Q: What does r2SCAN+rVV10 give for the band of the Si-O stretch of OH bonded to Hf and Si (mixed with the torsion of OH bonded to Si; 2 modes per cell) at the reacting site before the step Hf-O-H* + TiCl4 → Hf-O-TiCl3* + HCl (earlier: HfCl4 binds at O-H and loses Cl as HCl, then H2O replaces the grafted group's Cl with OH, releasing HCl (three times)) on hydroxylated α-cristobalite SiO2(101) (single silanols, 4.9 OH/nm²) (1.6 nm² cell) (remark: such values missed their lab check in r2SCAN+rVV10)?
A: The intensity-weighted mean harmonic frequency is 843 cm^-1 and the ν̃_harm with H replaced by ²H is 761 cm^-1.